Task: estimate the HSE06 + SOC result for negative charge carriers (e⁻) in Ba$_3$Cl$_2$In$_2$O$_5$ (I4/mmm).
Answer: Seebeck coefficient at 300 K (doping 1e+18 per cm³) -360 μV/K, Seebeck coefficient at 300 K (doping 1e+19 per cm³) -176 μV/K and Seebeck coefficient at 300 K (doping 1e+20 per cm³) -55 μV/K

Task: estimate the r2SCAN + SOC result for negative charge carriers (e⁻) in ordered MgSn$_{0.5}$Si$_{0.5}$N$_2$ (I-42m).
Answer: Seebeck coefficient at 300 K (doping 1e+18 per cm³) -319 μV/K, Seebeck coefficient at 300 K (doping 1e+19 per cm³) -141 μV/K and Seebeck coefficient at 300 K (doping 1e+20 per cm³) -38 μV/K

Q: What does r2SCAN + SOC give for holes in Sr2La2MgTi3O12 (P1)?
A: The Seebeck coefficient at 300 K (doping 1e+18 per cm³) is 661 μV/K, the Seebeck coefficient at 300 K (doping 1e+19 per cm³) is 463 μV/K, the Seebeck coefficient at 300 K (doping 1e+20 per cm³) is 268 μV/K and the Seebeck coefficient at 300 K (doping 1e+21 per cm³) is 105 μV/K.

Task: estimate the r2SCAN + SOC result for p-type transport in bowieite (Rh$_2$S$_3$) (remark: The undoped crystal's own electrons and holes change the coefficient by 10 μV/K or more up to 10¹⁹ per cm³ at 600 K and up to 10²⁰ at 900 K, and the second set's often at heavier doping and lower temperature too. Those values hang on the gap, and on giving electrons and holes the same relaxation time. r2SCAN usually makes a gap too narrow. HSE06 gives these bands a gap of 1.15 eV).
Answer: Seebeck coefficient at 300 K (doping 1e+18 per cm³) 466 μV/K, Seebeck coefficient at 300 K (doping 1e+19 per cm³) 272 μV/K, Seebeck coefficient at 300 K (doping 1e+20 per cm³) 110 μV/K and Seebeck coefficient at 300 K (doping 1e+21 per cm³) 73 μV/K

Q: What does HSE06 + SOC give for negative charge carriers (e⁻) in InSiTe$_3$ (C2/m)?
A: The Seebeck coefficient at 300 K (doping 1e+18 per cm³) is -498 μV/K, the Seebeck coefficient at 300 K (doping 1e+19 per cm³) is -302 μV/K, the Seebeck coefficient at 300 K (doping 1e+20 per cm³) is -133 μV/K and the Seebeck coefficient at 300 K (doping 1e+21 per cm³) is -44 μV/K.

Q: What does r2SCAN + SOC give for holes in BiTiNbO6 (P1)?
A: The Seebeck coefficient at 300 K (doping 1e+18 per cm³) is 680 μV/K, the Seebeck coefficient at 300 K (doping 1e+19 per cm³) is 482 μV/K, the Seebeck coefficient at 300 K (doping 1e+20 per cm³) is 285 μV/K and the Seebeck coefficient at 300 K (doping 1e+21 per cm³) is 99 μV/K.

Task: estimate the HSE06 + SOC result for p-type transport in ordered Ga$_{0.75}$Al$_{0.25}$P (I-42m).
Answer: Seebeck coefficient at 300 K (doping 1e+18 per cm³) 527 μV/K, Seebeck coefficient at 300 K (doping 1e+19 per cm³) 333 μV/K, Seebeck coefficient at 300 K (doping 1e+20 per cm³) 162 μV/K and Seebeck coefficient at 300 K (doping 1e+21 per cm³) 46 μV/K

Q: What does HSE06 + SOC give for holes in Na4SiO4 (P-1) (remark: The holes are so heavy that they may hop rather than move in bands, which the calculation assumes)?
A: The Seebeck coefficient at 300 K (doping 1e+18 per cm³) is 793 μV/K, the Seebeck coefficient at 300 K (doping 1e+19 per cm³) is 594 μV/K, the Seebeck coefficient at 300 K (doping 1e+20 per cm³) is 397 μV/K and the Seebeck coefficient at 300 K (doping 1e+21 per cm³) is 204 μV/K.